Computed values

Task: estimate the DFT-PBEsol result for TaPd3 (Pmmn).
Answer: Debye temperature from elastic constants 332.7 K

Q: What does PET-OMAD-S (machine-learned potential) give for GaAl3As2Bi2 (Cm)?
A: The Debye temperature from elastic constants is 231.6 K.

Q: What does DFT-PBEsol give for Fr2CsH3 (#139)?
A: The Debye temperature from elastic constants is 126.5 K.

Q: What does DFT-r2SCAN give for MgHfGa2 (P4/mmm)?
A: The Debye temperature from elastic constants is 353.2 K.

Task: estimate the DFT-PBEsol result for ordered Mg0.25Hg0.125Zn0.625Se (#156).
Answer: Debye temperature from elastic constants 231.4 K

Task: estimate the DFT-PBEsol result for PbSi3O8 (P2/m).
Answer: Debye temperature from elastic constants 726.5 K

Task: estimate the SG4 result for CsAlTe2 (I4/mcm).
Answer: Debye temperature from elastic constants 146.6 K

Task: estimate the DFT-PBEsol result for TiRu2Sb (#123).
Answer: Debye temperature from elastic constants 394.1 K

Task: estimate the DFT-HSE06 result for SrMn2Cl6 (#162).
Answer: Debye temperature from elastic constants 244.6 K

Task: estimate the DFT-PBEsol result for TaB3 (#12).
Answer: Debye temperature from elastic constants 712.1 K

Q: What does DFT-PBEsol give for Ti4N3 (#65)?
A: The Debye temperature from elastic constants is 749.1 K.

Task: estimate the GFN1-xTB (tight binding) result for Al3BP3As (#25).
Answer: Debye temperature from elastic constants 464.8 K

Q: What does DFT-PBEsol give for Sc4BiSb3 (#65)?
A: The Debye temperature from elastic constants is 274.7 K.

Q: What does DFT-PBEsol give for ordered InAs0.6Sb0.4 (#44)?
A: The Debye temperature from elastic constants is 217.9 K.

Q: What does SG4 give for CsCd4P2As (#123)?
A: The Debye temperature from elastic constants is 195.4 K.

Q: What does WC give for Rb2AuH (#166)?
A: The Debye temperature from elastic constants is 106.4 K.

Task: estimate the DFT-PBEsol result for Ca3Se2Te (#164).
Answer: Debye temperature from elastic constants 301.9 K

Q: What does DFT-PBEsol give for Sn6SiC (#156)?
A: The Debye temperature from elastic constants is 213.3 K.

Task: estimate the DFT-r2SCAN result for CsBrCl2 (#166).
Answer: Debye temperature from elastic constants 144.2 K

Task: estimate the PET-OMAD-S (machine-learned potential) result for CuInS2 (#160).
Answer: Debye temperature from elastic constants 254.0 K
Experiment gives CuInS2 (I-42d) a Debye temperature of 264 K (bulk).

Task: estimate the DFT-r2SCAN result for TiCoCu (#63).
Answer: Debye temperature from elastic constants 424.5 K

Q: What does PET-MAD-S 1.6 (machine-learned potential) give for KNaPbHgCl6 (#146)?
A: The Debye temperature from elastic constants is 129.1 K.

Q: What does DFT-PBEsol give for AuIrS2 (#166)?
A: The Debye temperature from elastic constants is 248.7 K.

Task: estimate the DFT-PBEsol result for GaPS2Se2 (#1).
Answer: Debye temperature from elastic constants 232.0 K

Q: What does DFT-PBEsol give for NbIn2 (#123)?
A: The Debye temperature from elastic constants is 230.0 K.

Task: estimate the DFT-HSE06 result for ordered W0.5Mo0.5Si0.5Ge1.5 (#8).
Answer: Debye temperature from elastic constants 561.0 K

Q: What does DFT-PBEsol give for Sc2HfS4 (#65)?
A: The Debye temperature from elastic constants is 412.7 K.

Task: estimate the DFT-PBEsol result for CaZn4O5 (I4/mmm).
Answer: Debye temperature from elastic constants 522.5 K

Task: estimate the PET-MAD-S 1.6 (machine-learned potential) result for ordered Mg0.5Zn1.5YSi2 (#69).
Answer: Debye temperature from elastic constants 365.3 K

Task: estimate the SG4 result for Ca2MgO3 (#164).
Answer: Debye temperature from elastic constants 687.8 K

Task: estimate the DFT-PBEsol result for MgCuZn2 (#139).
Answer: Debye temperature from elastic constants 276.6 K

Q: What does DFT-PBEsol give for Sr3Ca3SnS8 (#166)?
A: The Debye temperature from elastic constants is 345.1 K.